DFT results

Task: estimate the r²SCAN ΔSCF on r²SCAN+rVV10 geometries result for a surface Ta atom (bonded to 5 N, and to O and C of the adsorbate; 0.6 Å below the adsorbate-free surface's top heavy atom; one of 2 alike) beside intact adsorbed Mo(CO)6 on clean, distorted cubic TaN(100) surface (adsorbed at an areal density of 0.65/nm²) (remark: its lab check passed, but had no case like this; the thin slab distorts; the surface is metastable, as it has a lower form; the slab is probably too thin, so it may be 0.4 eV off).
Answer: ΔBE(Ta 4f7/2) vs. the substrate peak 0.11 eV, Ta 4f7/2 XPS shift due to initial-state effects, measured from the substrate's own peak 0.08 eV and screening component of the substrate-referenced tantalum 4f7/2 binding-energy shift 0.03 eV